Calculated properties

Cu$_{6}$Ga$_{2}$Al intermetallic [C2/m] / DFT-r2SCAN / mean Cu Bader volume: 12.8 Å3 / mean Ga Bader volume: 13.7 Å3 / mean Al Bader volume: 8.0 Å3
Fe$_{4}$Rh$_{5}$In intermetallic [P4/mmm] / DFT-r2SCAN / mean Fe Bader volume: 10.3 Å3 / mean Rh Bader volume: 16.8 Å3 / mean In Bader volume: 15.5 Å3
CaPt$_{4}$Au intermetallic [F$\bar{4}$3m] / DFT-r2SCAN / mean Ca Bader volume: 11.9 Å3 / mean Pt Bader volume: 18.5 Å3 / mean Au Bader volume: 20.6 Å3
Ca$_{8}$Au$_{2}$In intermetallic [C2/m] / DFT-r2SCAN / mean Ca Bader volume: 19.6 Å3 / mean Au Bader volume: 63.0 Å3 / mean In Bader volume: 73.7 Å3
Sr$_{6}$Al$_{2}$Bi intermetallic [Immm] / DFT-r2SCAN / mean Sr Bader volume: 28.3 Å3 / mean Al Bader volume: 51.9 Å3 / mean Bi Bader volume: 72.6 Å3
Tl$_{4}$SIF [P2$_{1}$/m] / r2SCAN+rVV10 / mean Tl Bader volume: 29.8 Å3 / mean S Bader volume: 29.1 Å3 / mean I Bader volume: 44.7 Å3 / mean F Bader volume: 14.6 Å3
Zr$_{6}$Ir$_{2}$N (zirconium iridium nitride) [P2$_{1}$/c] / DFT-r2SCAN / mean Zr Bader volume: 16.9 Å3 / mean Ir Bader volume: 30.4 Å3 / mean N Bader volume: 12.7 Å3
SnTe$_{3}$O$_{8}$ [Ia$\bar{3}$] / DFT-r2SCAN / mean Sn Bader volume: 9.7 Å3 / mean Te Bader volume: 17.7 Å3 / mean O Bader volume: 14.4 Å3
ScCo$_{2}$Ga intermetallic [P4/mmm] / DFT-r2SCAN / mean Sc Bader volume: 9.7 Å3 / mean Co Bader volume: 14.6 Å3 / mean Ga Bader volume: 14.9 Å3
Sc2Ti2GeSi [P4mm] / DFT-r2SCAN / mean Sc Bader volume: 12.2 Å3 / mean Ti Bader volume: 13.6 Å3 / mean Ge Bader volume: 29.4 Å3 / mean Si Bader volume: 29.4 Å3
Y$_{4}$AuAl$_{12}$ intermetallic [Im$\bar{3}$m] / DFT-r2SCAN / mean Y Bader volume: 16.2 Å3 / mean Au Bader volume: 35.0 Å3 / mean Al Bader volume: 18.8 Å3
C$_{16}$H$_{16}$N$_{2}$O$_{4}$S [P2$_{1}$] / r2SCAN+rVV10 / mean C Bader volume: 10.6 Å3 / mean H Bader volume: 6.4 Å3 / mean O Bader volume: 17.2 Å3 / mean N Bader volume: 9.3 Å3 / mean S Bader volume: 5.5 Å3
Rb3Zr2P5S18 [Cc] / r2SCAN+rVV10 / mean Rb Bader volume: 30.5 Å3 / mean Zr Bader volume: 12.4 Å3 / mean P Bader volume: 10.0 Å3 / mean S Bader volume: 31.5 Å3
C$_{9}$H$_{6}$INO [P2$_{1}$/c] / r2SCAN+rVV10 / mean C Bader volume: 10.4 Å3 / mean H Bader volume: 6.8 Å3 / mean O Bader volume: 15.1 Å3 / mean N Bader volume: 9.2 Å3 / mean I Bader volume: 41.1 Å3
La$_{2}$Ir$_{4}$Ga$_{3}$Sb (lanthanum iridium gallium antimonide) [P$\bar{4}$m2] / DFT-r2SCAN / mean La Bader volume: 20.8 Å3 / mean Ir Bader volume: 23.7 Å3 / mean Ga Bader volume: 13.5 Å3 / mean Sb Bader volume: 19.6 Å3
TlLaTeS [R$\bar{3}$m] / r2SCAN+rVV10 / mean Tl Bader volume: 35.9 Å3 / mean La Bader volume: 22.2 Å3 / mean Te Bader volume: 44.2 Å3 / mean S Bader volume: 30.2 Å3